DFT results

HSE06 on r2SCAN+rVV10 geometries predicts that a free-standing (101) film of 8 cation layers cut from polar orthorhombic (Pca21) Hf0.5Zr0.5O2 (polar axis c, Hf and Zr in alternate planes, with 1 × (O replaced by NH) on each face per 37 Å² cell) (remark: not checked against measurements; the bare film is only metastable; it may have no barrier to the lower form; sensitive to the arrangement of H; only metastable) has a ΔIP vs. bare film (bulk VBM reference, mean of both surfaces) of -0.49 eV.

r2SCAN+rVV10 predicts that a nonpolar o-phase (Pbcn) ZrO2 (010) film with 6 layers of metal ions and vacuum on both sides (orientation given for a 5.0 × 5.6 × 5.2 Å bulk cell, each surface carrying 2 adsorbed H2O per 26 Å²) (remark: not checked against measurements; the Pbcn crystal isn't quite a minimum; the bare film is only metastable; it may have no barrier to the lower form; sensitive to the arrangement of H; only metastable) has a ΔIP vs. bare film (bulk VBM reference, mean of both surfaces) of 1.13 eV.

one-shot HSE06 on r2SCAN+rVV10 orbitals and geometries gives a free-standing α-PbO2-type (Pbcn) TiO2(100) slab with 6 cation layers (orientation given for a 4.5 × 5.5 × 4.9 Å bulk cell, each surface carrying 1 adsorbed H2O per 27 Å²) (remark: not checked against measurements; sensitive to the arrangement of H) a ΔIP vs. bare film (bulk VBM reference, mean of both surfaces) of -0.74 eV.